First-principles data

## ZnSnO2 in P4mm
PBE+D3(BJ) results
remark: doubtful: the cell is unstable against strain in DFT
Hill Young's modulus E_H: 34.57 GPa
Poisson's ratio (Voigt–Reuss–Hill average): 0.380